Computed values

[r2SCAN] Bi2CaO10P2 (space group No. 43): electron effective mass along a = 0.76 m₀, effective mass of electrons along the crystallographic b axis = 0.87 m₀, effective electron mass in the c direction = 2.2 m₀
[r2SCAN] CuScZn2 (space group No. 63): absorptive part of the interband relative permittivity at 3 eV = 11, absorptive part of the interband relative permittivity at 5 eV = 9.7